Calculated properties

crystal	symmetry	functional	result
Ni2In-type FeNiGe	-	DFT (r2SCAN)	product of resistivity and electron mean free path along the least favourable axis 26.7 ×10⁻¹⁶ Ω m²
LaIr<sub>2</sub>GaSn	P4/nmm	DFT (r2SCAN)	product of resistivity and electron mean free path along the least favourable axis 21.5 ×10⁻¹⁶ Ω m²
RhPtZnGa	Pmmm	DFT (r2SCAN)	product of resistivity and electron mean free path along the least favourable axis 23.8 ×10⁻¹⁶ Ω m²
TaCuAu<sub>2</sub>	P4mm	DFT (r2SCAN)	product of resistivity and electron mean free path along the least favourable axis 15.4 ×10⁻¹⁶ Ω m²
La2RuPd	Amm2	DFT (r2SCAN)	product of resistivity and electron mean free path along the least favourable axis 34.5 ×10⁻¹⁶ Ω m²
FeNi<sub>9</sub>Ge<sub>2</sub>	P4/mmm	DFT (r2SCAN)	product of resistivity and electron mean free path along the least favourable axis 35.3 ×10⁻¹⁶ Ω m²; spin polarization of the current 65 %
Na<sub>5</sub>Sr<sub>3</sub>	P4/mmm	DFT (r2SCAN)	product of resistivity and electron mean free path along the least favourable axis 20.2 ×10⁻¹⁶ Ω m²
La<sub>2</sub>Cu<sub>3</sub>Ga	Imm2	DFT (r2SCAN)	product of resistivity and electron mean free path along the least favourable axis 22.1 ×10⁻¹⁶ Ω m²
Ti<sub>3</sub>Ge	Cmcm	DFT (r2SCAN)	product of resistivity and electron mean free path along the least favourable axis 41.3 ×10⁻¹⁶ Ω m²
Sc<sub>2</sub>Ir<sub>3</sub>Si<sub>4</sub>	Cmce	DFT (r2SCAN)	product of resistivity and electron mean free path along the least favourable axis 30.6 ×10⁻¹⁶ Ω m²
Chevrel-phase BiMo<sub>6</sub>Se<sub>8</sub>	-	DFT (r2SCAN)	product of resistivity and electron mean free path along the least favourable axis 63.5 ×10⁻¹⁶ Ω m²
PdPtAu	P3m1	DFT (r2SCAN)	product of resistivity and electron mean free path along the least favourable axis 9.57 ×10⁻¹⁶ Ω m²; spin polarization of the current 0.0 %
BaRu<sub>2</sub>B<sub>2</sub>	I4/mmm	DFT (r2SCAN)	product of resistivity and electron mean free path along the least favourable axis 195 ×10⁻¹⁶ Ω m²
Ba8La	I4/mmm	DFT (r2SCAN)	product of resistivity and electron mean free path along the least favourable axis 49.2 ×10⁻¹⁶ Ω m²; spin polarization of the current 41 %
Mg<sub>3</sub>Ni<sub>2</sub>Si<sub>3</sub>	Cmcm	DFT (r2SCAN)	product of resistivity and electron mean free path along the least favourable axis 18.1 ×10⁻¹⁶ Ω m²
Sc<sub>12</sub>InAl<sub>3</sub>	P4/mmm	DFT (r2SCAN)	product of resistivity and electron mean free path along the least favourable axis 27.3 ×10⁻¹⁶ Ω m²; spin polarization of the current 16 %
Fe<sub>5</sub>CoGe<sub>6</sub>	P2/m	DFT (r2SCAN)	product of resistivity and electron mean free path along the least favourable axis 32.8 ×10⁻¹⁶ Ω m²
SrAlGe	P-6m2	DFT (r2SCAN)	product of resistivity and electron mean free path along the least favourable axis 26.7 ×10⁻¹⁶ Ω m²
EuRhTeO6	P-31c	DFT (r2SCAN)	product of resistivity and electron mean free path along the least favourable axis 288 ×10⁻¹⁶ Ω m²; spin polarization of the current 100 %
Sc<sub>5</sub>InGa<sub>3</sub>	P6<sub>3</sub>/mcm	DFT (r2SCAN)	product of resistivity and electron mean free path along the least favourable axis 38.3 ×10⁻¹⁶ Ω m²; spin polarization of the current 0.0 %
TaSbS<sub>4</sub>	P2/m	r2SCAN+rVV10	product of resistivity and electron mean free path along the least favourable axis 302 ×10⁻¹⁶ Ω m²
Sc<sub>3</sub>Ni<sub>2</sub>	R-3	DFT (r2SCAN)	product of resistivity and electron mean free path along the least favourable axis 26.3 ×10⁻¹⁶ Ω m²
La<sub>8</sub>C<sub>3</sub>NCl<sub>4</sub>	R-3m	DFT (r2SCAN)	product of resistivity and electron mean free path along the least favourable axis 104 ×10⁻¹⁶ Ω m²
NbTe<sub>3</sub>	P2<sub>1</sub>/m	r2SCAN+rVV10	product of resistivity and electron mean free path along the least favourable axis 205 ×10⁻¹⁶ Ω m²